Crystal	Case	Method	r_min(Cu–Ni) measured from the solute [angstrom]	r_min(Cu–Si) measured from the solute [angstrom]	Bader charge of the Cu solute [e]	V_Vor(Cu solute) [Å^3]
substitutional Cu on the Si site at the Σ3 (111)[1-10] symmetric tilt grain boundary in NiSi2 (fluorite structure)	most stable site, solute coverage of 1 atom per 0.88 nm²	r2SCAN meta-GGA	2.40	2.52	0.08	13.8